- MgZn5Te6 (P3m1), -1.6% biaxial strain in the (10-10) plane: evGW0@PBEsol theoretical band gap 2.4 eV
- Ru2GeSn (P4/mmm): HSE06 density of states within about 0.2 eV of the Fermi level 0.112 states/eV per atom
- iron silicide (FeSi2) (P4/mmm), uniaxial [001] strain of +2%, laterally clamped: r2SCAN (remark: without LO-TO splitting) highest zone-center phonon frequency 519 cm-1
- Ru2Al3 intermetallic (P-3m1): HSE06 lowest optical phonon at the zone centre (negative if imaginary) 136.9 cm⁻¹